Calculated properties

Crystal  Symmetry  System  Functional  Result  measured
Y4Cu3Zn  P4/mmm  -  r2SCAN+rVV10  density of states within about 0.4 eV of the Fermi level 0.640 states/eV per atom  -
delafossite PdCoO2  R-3m  C substituting for O, 1 in 14  DFT (PBEsol)  density of states within about 0.4 eV of the Fermi level 0.458 states/eV per atom; spin polarisation near the Fermi level -9.75 %; net spin moment of the cell 1.401 μB; largest spin moment on one atom 0.331 μB  -
bismuth phosphide  P2/m, monoclinic  neutral Bi vacancy, 32-atom supercell  r2SCAN+SOC  density of states within about 0.4 eV of the Fermi level 0.278 states/eV per atom  -
ScSe  P63/mmc  (11-20) surface, 3.7 Å film  vdW-DF-cx  density of states within about 0.4 eV of the Fermi level 0.749 states/eV per atom  -
TiCu3Ag5  Imm2, orthorhombic  -  DFT (r2SCAN)  density of states within about 0.4 eV of the Fermi level 0.555 states/eV per atom; spin polarisation near the Fermi level 30.97 %; largest spin moment on one atom 1.203 μB  -
E-phase TiNiSi  -  neutral Ni-on-Si antisite, 24-atom supercell  DFT (LDA)  density of states within about 0.4 eV of the Fermi level 0.723 states/eV per atom  -
Sc4Ir2PdZn  R-3m, rhombohedral  neutral Pd-on-Zn antisite, 32-atom supercell  HSE03  density of states within about 0.4 eV of the Fermi level 0.420 states/eV per atom  -
Ti5Al2N3  R-3m, rhombohedral  Hf substitutional on Ti (site 2 of 3), 1 out of 20  DFT (PBEsol)  density of states within about 0.4 eV of the Fermi level 0.445 states/eV per atom  -
LaPtGa2Ge  Fmm2  -  DFT (r2SCAN)  density of states within about 0.4 eV of the Fermi level 0.320 states/eV per atom; energy of mixing from LaPtGa3 and LaPtGe3 in the I4mm structure -55.04 meV/atom  -
CaInN  P4/nmm, tetragonal  neutral N vacancy, 24-atom supercell  hybrid DFT (HSE06)  density of states within about 0.4 eV of the Fermi level 0.103 states/eV per atom  -
RuNiCu2Al4  Amm2, orthorhombic  Zn substitutional on Al (site 1 of 2), 1 out of 16  DFT (r2SCAN)  density of states within about 0.4 eV of the Fermi level 0.292 states/eV per atom  -
Hf3VC2As2  P3m1  neutral V-on-Hf antisite (site 2 of 3), 32-atom cell  r2SCAN+SOC  density of states within about 0.4 eV of the Fermi level 0.420 states/eV per atom  -
MgY3Co8  R3m, rhombohedral  neutral Y vacancy (next to 12 Co, 3 Mg and 1 Y), 36-atom supercell  DFT (PBEsol)  density of states within about 0.4 eV of the Fermi level 1.225 states/eV per atom; spin polarisation near the Fermi level -54.79 %; net spin moment of the cell 26.61 μB; largest spin moment on one atom 1.391 μB  -
Pt6Pd2B  Fm-3m, cubic  Zn substitutional on Pt, 1 out of 24  DFT (r2SCAN)  density of states within about 0.4 eV of the Fermi level 1.072 states/eV per atom  -
HfTiMoCu  P4mm, tetragonal  neutral Mo vacancy, 32-atom supercell  DFT (PBEsol)  density of states within about 0.4 eV of the Fermi level 0.946 states/eV per atom  -
ScNbCo4  F-43m, cubic  -  vdW-DF3-opt2  density of states within about 0.4 eV of the Fermi level 1.278 states/eV per atom  -
CaMg3  P6_3/mmc, hexagonal  -  SOGGA  density of states within about 0.4 eV of the Fermi level 0.605 states/eV per atom  -
Sr6PtNi  P-31c, trigonal  -  DFT (r2SCAN)  density of states within about 0.4 eV of the Fermi level 0.636 states/eV per atom  -
ytterbium nickel borocarbide  I4/mmm, tetragonal  P substitutional on C, 1 out of 5  OFR2  density of states within about 0.4 eV of the Fermi level 0.274 states/eV per atom  -
CoIrF6  R-3  -  BEEF-vdW  density of states within about 0.4 eV of the Fermi level 0.733 states/eV per atom; spin polarisation near the Fermi level -56.74 %; largest spin moment on one atom 2.795 μB  -
La2Ag3Cu2  C2/m  neutral N interstitial, 28-atom cell  hybrid DFT (HSE06)  density of states within about 0.4 eV of the Fermi level 0.450 states/eV per atom  -
YTaN2  Pnma, orthorhombic  -  MVS  density of states within about 0.4 eV of the Fermi level 0.172 states/eV per atom  -
Cu2AlFeS4  I-4  -  WC  density of states within about 0.4 eV of the Fermi level 0.490 states/eV per atom; spin polarisation near the Fermi level -16.78 %; largest spin moment on one atom 3.176 μB  -
corundum-type vanadium sesquioxide  -  -  DFT (PBEsol)  density of states within about 0.4 eV of the Fermi level 0.514 states/eV per atom; spin polarisation near the Fermi level 22.54 %; largest spin moment on one atom 0.866 μB  ordered moment 1.2 μB (for V)